Computed values

At the transition-state theory on rev-vdW-DF2//r2SCAN+rVV10 (no better than guessing on published processes) level, the initial uptake of bis(cyclopentadienyl)dihydridomolybdenum after the inhibitor aniline (100 Pa; a full layer wherever it stays) on bare (100) face of TiN vs. amorphous Al2O3 with 7.2 OH per nm² (precursor at 10 Pa) (remark: this method missed its lab check on sticking probabilities; first steps on ideal surfaces, not a film's selectivity; one patch of a glass that a learned potential made; the slab has a lower form; this approach missed its lab check on selectivity; uptake on TiN(100) is rough) shows a log₁₀(r(TiN(100))/r(Al2O3)), T = 150 °C of -43.0, a log₁₀(r(TiN(100))/r(Al2O3)), T = 250 °C of -34.7 and a log₁₀(r(TiN(100))/r(Al2O3)), T = 350 °C of -29.2.